Calculated properties

[r2SCAN+rVV10] monoclinic K2 S3 Ti1 [No. 15]: density = 2.37 g/cm³, energy above competing phases = -37 meV/atom, cohesive energy = 4.27 eV/atom
[r2SCAN] cubic Li4 Pb1 Tl3 [No. 229]: density = 8.41 g/cm³, energy above competing phases = -3 meV/atom, cohesive energy = 2.19 eV/atom, states at Fermi level = 0.32 per eV per atom
[r2SCAN] KSnAs [P63mc]: density = 4.07 g/cm³, energy above competing phases = -38 meV/atom, cohesive energy = 2.83 eV/atom
[r2SCAN] tetragonal Al2 Li1 [No. 139]: density = 2.04 g/cm³, energy above competing phases = 46 meV/atom, cohesive energy = 3.00 eV/atom, states at Fermi level = 0.29 per eV per atom
[PBE] Ta2MoTc [Fm-3m]: density = 13.99 g/cm³, energy above competing phases = -46 meV/atom, cohesive energy = 7.71 eV/atom, states at Fermi level = 0.60 per eV per atom
[r2SCAN+rVV10] PbHfS3 [R3c]: density = 6.78 g/cm³, energy above competing phases = 69 meV/atom, cohesive energy = 5.10 eV/atom; vs experiment: PbHfS3 (orthorhombic, Pnma): density 6.84 g/cm³ (X-ray density)
[r2SCAN+rVV10] RbBiCr2O8 [C2/m]: density = 4.26 g/cm³, cohesive energy = 4.66 eV/atom
[r2SCAN+D4] triclinic F2 Ga1 H3 N1 [No. 1]: density = 2.72 g/cm³, energy above competing phases = 92 meV/atom
[r2SCAN+rVV10] orthorhombic Rb3 Se4 Ta1 [No. 62]: density = 4.49 g/cm³, energy above competing phases = -171 meV/atom, cohesive energy = 4.06 eV/atom
[r2SCAN] rhombohedral Mg1 N2 Nb1 [No. 166]: density = 5.78 g/cm³, cohesive energy = 5.65 eV/atom, states at Fermi level = 0.30 per eV per atom
[r2SCAN] rhombohedral B6 Co6 La1 Ni6 [No. 166]: density = 7.97 g/cm³, energy above competing phases = 6 meV/atom, cohesive energy = 5.44 eV/atom, states at Fermi level = 0.57 per eV per atom
[r2SCAN] hexagonal Ba1 Rh4 Sn6 [No. 187]: density = 9.12 g/cm³, energy above competing phases = 67 meV/atom, cohesive energy = 4.44 eV/atom, states at Fermi level = 0.41 per eV per atom
[rev-vdW-DF2] tetragonal Cd1 Cl1 F1 [No. 129]: density = 5.73 g/cm³, energy above competing phases = 77 meV/atom
[r2SCAN+rVV10] tetragonal Ge1 In1 Li1 S4 [No. 82]: density = 3.27 g/cm³, energy above competing phases = -1 meV/atom, cohesive energy = 3.76 eV/atom
[PBEsol] cubic Pb7 S8 Tl1 [No. 225]: density = 7.79 g/cm³, states at Fermi level = 0.23 per eV per atom
[r2SCAN] tetragonal H2 Nb2 Os1 [No. 139]: density = 11.72 g/cm³, energy above competing phases = 111 meV/atom, cohesive energy = 5.30 eV/atom, states at Fermi level = 0.61 per eV per atom
[r2SCAN] tetragonal Al1 Be3 Pd4 [No. 123]: density = 8.37 g/cm³, energy above competing phases = 21 meV/atom, cohesive energy = 4.57 eV/atom, states at Fermi level = 0.32 per eV per atom
[r2SCAN] tetragonal Hg1 Li2 Si1 Te4 [No. 82]: density = 5.02 g/cm³, energy above competing phases = -4 meV/atom, cohesive energy = 2.72 eV/atom
[r2SCAN] tetragonal Au1 Pd2 Y1 [No. 123]: density = 11.63 g/cm³, cohesive energy = 4.80 eV/atom, states at Fermi level = 0.178 per eV per atom
[PBE] cubic H1 Mg1 Pt3 [No. 221]: density = 15.48 g/cm³, energy above competing phases = 62 meV/atom, cohesive energy = 4.48 eV/atom, states at Fermi level = 0.69 per eV per atom
[r2SCAN] monoclinic calcium chlorite [No. 5]: density = 2.42 g/cm³, energy above competing phases = 421 meV/atom, cohesive energy = 3.06 eV/atom; vs experiment: Ca(ClO2)2 (phase not stated): density 2.65 g/cm³ (293 K)
[r2SCAN] orthorhombic Nd1 O6 Ta1 Ti1 [No. 26]: density = 7.04 g/cm³, energy above competing phases = 9 meV/atom
[rev-vdW-DF2] SbIF2 [Amm2]: density = 4.58 g/cm³, energy above competing phases = 106 meV/atom
[PBEsol] orthorhombic Br2 Na5 S4 Sb1 [No. 38]: density = 2.70 g/cm³